First-principles data

r2SCAN gives K2Nb2Si3O12 (C2/c) a ρ of 3.37 g/cm³, a decomposition energy (negative if stable) of 69 meV per atom and a crystal binding energy relative to isolated atoms of 6.15 eV atom⁻¹.
PBEsol predicts that Ta2ReOs (Fm-3m) has a ρ of 19.39 g/cm³ and an electronic density of states at the Fermi level N(E_F) of 0.64 per eV per atom.
r2SCAN predicts that LiZr2S4 (P2/m) has a ρ of 3.70 g/cm³, a decomposition energy (negative if stable) of 7 meV per atom, a crystal binding energy relative to isolated atoms of 5.33 eV atom⁻¹ and an electronic density of states at the Fermi level N(E_F) of 0.35 per eV per atom.
r2SCAN+rVV10 predicts that Pt2H (P-4m2) has a ρ of 18.97 g/cm³, a decomposition energy (negative if stable) of 107 meV per atom, a crystal binding energy relative to isolated atoms of 4.75 eV atom⁻¹ and an electronic density of states at the Fermi level N(E_F) of 0.52 per eV per atom.
r2SCAN gives SrZn3ZrN4 (P42/m) a ρ of 5.88 g/cm³, a decomposition energy (negative if stable) of 21 meV per atom and a crystal binding energy relative to isolated atoms of 4.18 eV atom⁻¹.
r2SCAN gives SmCN2 (R-3m) a ρ of 5.34 g/cm³ and an electronic density of states at the Fermi level N(E_F) of 0.37 per eV per atom.
r2SCAN+rVV10 predicts that Li2BeF4 (P-1) has a ρ of 2.33 g/cm³ and a crystal binding energy relative to isolated atoms of 4.86 eV atom⁻¹.
r2SCAN predicts that GeICl (Pnma) has a ρ of 4.03 g/cm³, a decomposition energy (negative if stable) of 69 meV per atom and a crystal binding energy relative to isolated atoms of 2.69 eV atom⁻¹.
r2SCAN gives ZnGa2TiN4 (I-42m) a ρ of 5.49 g/cm³, a decomposition energy (negative if stable) of 41 meV per atom and a crystal binding energy relative to isolated atoms of 4.69 eV atom⁻¹.
r2SCAN predicts that Li2PtCd (F-43m) has a ρ of 8.45 g/cm³, a decomposition energy (negative if stable) of -3 meV per atom, a crystal binding energy relative to isolated atoms of 2.96 eV atom⁻¹ and an electronic density of states at the Fermi level N(E_F) of 0.29 per eV per atom.
When PtIn2 (Fm-3m) is measured, the density is 10.94 g/cm³ (damiaoite). r2SCAN predicts that fluorite-type PtIn2 has a ρ of 10.74 g/cm³, a decomposition energy (negative if stable) of -50 meV per atom, a crystal binding energy relative to isolated atoms of 4.10 eV atom⁻¹ and an electronic density of states at the Fermi level N(E_F) of 0.37 per eV per atom.
r2SCAN gives Zr3Ta2Ir3N (P63/mcm) a ρ of 13.83 g/cm³, a decomposition energy (negative if stable) of -28 meV per atom, a crystal binding energy relative to isolated atoms of 7.66 eV atom⁻¹ and an electronic density of states at the Fermi level N(E_F) of 0.62 per eV per atom.